[HSE06] C substituting for Si close to the interface of SiO2 with the polar 4H-SiC surfaces, in the 4H-SiC, 1.4 Å away from interface 2 with SiO2, C face (000-1) (remark: one site in one model; a metastable level; includes a wider rearrangement of the stack; this method missed its lab check): thermodynamic transition level ε(+2/+1) relative to the 4H-SiC valence band maximum = 1.13 eV